- TaNbCN in P4/mmm, +3% uniaxial strain along [001]: SCAN density of states N(E) averaged over approximately E$_F$ ± 0.2 eV 0.381 states/eV per atom, Fermi velocity averaged over the Fermi surface 8.459 10⁵ m/s, total energy per atom referenced to zero strain 16.98 meV atom⁻¹, tension-positive uniaxial stress 15.97 GPa
- Ge$_2$SiN$_4$ in Pm: AM05 theoretical smallest direct gap 2.945 eV
- Mg$_3$PAs in Pmm2, -1.5% biaxial strain in the (010) plane: PBEsol total energy per atom referenced to zero strain 3.507 meV atom⁻¹, avg. in-plane stress (+ = tension) -1.671 GPa
- CoWP in Pnma, +1% uniaxial strain along [010]: PBEsol density of states N(E) averaged over approximately E$_F$ ± 0.4 eV 0.610 states/eV per atom, total energy per atom referenced to zero strain 0.912 meV atom⁻¹, tension-positive uniaxial stress 2.624 GPa